[DFT (PBEsol)] CuAu-ordered GaP0.5As0.5: directionally averaged hole effective mass (harmonic mean) = 0.143 m₀
[DFT (r2SCAN)] CdZnO2 [P3m1]: directionally averaged hole effective mass (harmonic mean) = 0.303 m₀
[DFT (PBE)] BiMn2VO7 [Cm, #8] (remark: doubtful): directionally averaged hole effective mass (harmonic mean) = 1.282 m₀
[PBE+D3] NaGe3P3 [Pmc21] (remark: doubtful): directionally averaged hole effective mass (harmonic mean) = 0.615 m₀
[SCAN] NaLiB2O4 [I-4] (remark: doubtful): directionally averaged hole effective mass (harmonic mean) = 3.443 m₀
[DFT (PBEsol)] ordered AlP0.25As0.75 [Pmm2, #25], +2.25% biaxial strain in the (001) plane, other dimensions held: directionally averaged hole effective mass (harmonic mean) = 0.236 m₀, strain-induced change in total energy = 11.32 meV per atom, average in-plane normal stress (+ tensile, − compressive) = 3.486 GPa
[DFT (PBE)] CdZn5O6 [Cm], +2% uniaxial strain along [100], other dimensions held: directionally averaged hole effective mass (harmonic mean) = 0.280 m₀, strain-induced change in total energy = 2.537 meV per atom, σ (uniaxial, tension positive) = 3.382 GPa
[DFT (PBE)] Rb2Pd3Te4 [Fddd, #70]: directionally averaged hole effective mass (harmonic mean) = 0.750 m₀
[DFT (r2SCAN)] YGa4BN6 [P3m1, #156]: directionally averaged hole effective mass (harmonic mean) = 1.121 m₀
[DFT (LDA)] α-NaS [P-62m, #189]: directionally averaged hole effective mass (harmonic mean) = 1.019 m₀
[DFT (PBEsol)] GeSb2Te4, sheet: directionally averaged hole effective mass (harmonic mean) = 0.220 m₀, average in-plane Young's modulus of the sheet = 88.09 N/m
[PBE+D3] LaAlO3 [Imma, #74]: directionally averaged hole effective mass (harmonic mean) = 1.560 m₀